Calculated properties

TaNbCo3Al3 (space group P4mm), +1% biaxial strain in the (001) plane by DFT-LDA → electronic DOS in a window of about ±0.2 eV centered on the Fermi energy 0.832 states/eV per atom
CoCu4Al5 (space group C2/m) by GGA-PBEsol → electronic DOS in a window of about ±0.2 eV centered on the Fermi energy 0.328 states/eV per atom, Voigt–Reuss–Hill shear modulus 74.44 GPa, polycrystalline Young's modulus (Hill) 188.5 GPa, polycrystalline Poisson's ratio ν (Hill average) 0.266, aggregate compressional wave velocity VP 6.460 km s⁻¹, vt (polycrystal) 3.648 km s⁻¹